With DFT-r2SCAN, we obtain for RhTi<sub>3</sub>S<sub>6</sub> (#148) a ρλ product along the least favorable axis of 24.9 ×10⁻¹⁶ Ω m².
With DFT-r2SCAN, we obtain for Nb<sub>6</sub>VW<sub>2</sub> (#12) a ρλ product along the least favorable axis of 8.68 ×10⁻¹⁶ Ω m².
With DFT-r2SCAN, we obtain for Sc3ZrC2S2 (P3m1) a ρλ product along the least favorable axis of 187 ×10⁻¹⁶ Ω m².
Calculations on ZrCoAl (#62) with DFT-r2SCAN yield a ρλ product along the least favorable axis of 22.0 ×10⁻¹⁶ Ω m².
With r2SCAN+rVV10, we obtain for Sn6P2TeSe3 (C2/m) a ρλ product along the least favorable axis of 22.3 ×10⁻¹⁶ Ω m².
With r2SCAN+rVV10, we obtain for Ba<sub>2</sub>Sn<sub>2</sub>Sb<sub>2</sub>P (#12) a ρλ product along the least favorable axis of 98.0 ×10⁻¹⁶ Ω m².
Calculations on V<sub>5</sub>CrGa<sub>2</sub> (#139) with DFT-r2SCAN yield a ρλ product along the least favorable axis of 70.8 ×10⁻¹⁶ Ω m².
Calculations on PdPtGe<sub>2</sub> (#11) with DFT-r2SCAN yield a ρλ product along the least favorable axis of 22.0 ×10⁻¹⁶ Ω m².
With r2SCAN+rVV10, we obtain for SrRhBi (#62) a ρλ product along the least favorable axis of 26.3 ×10⁻¹⁶ Ω m².
With DFT-r2SCAN, we obtain for CaRu2B2 (C2/c) a ρλ product along the least favorable axis of 35.8 ×10⁻¹⁶ Ω m².
With DFT-r2SCAN, we obtain for Rh3SnBi2 (Cmcm) a ρλ product along the least favorable axis of 15.4 ×10⁻¹⁶ Ω m².
With DFT-r2SCAN, we obtain for Fe2Si3 (P-3m1) a ρλ product along the least favorable axis of 11.2 ×10⁻¹⁶ Ω m².
Calculations on La<sub>3</sub>SiN (#127) with r2SCAN+rVV10 yield a ρλ product along the least favorable axis of 24.2 ×10⁻¹⁶ Ω m² and a spin polarization of the current of 0.0 %.
Calculations on MgAu<sub>8</sub>Sn<sub>2</sub> (#71) with DFT-r2SCAN yield a ρλ product along the least favorable axis of 16.8 ×10⁻¹⁶ Ω m².
Calculations on Ba<sub>2</sub>Al<sub>7</sub>Si (#115) with DFT-r2SCAN yield a ρλ product along the least favorable axis of 143 ×10⁻¹⁶ Ω m².
With DFT-r2SCAN, we obtain for Ni<sub>5</sub>Cu<sub>7</sub> (#65) a ρλ product along the least favorable axis of 10.0 ×10⁻¹⁶ Ω m² and a spin polarization of the current of 71 %.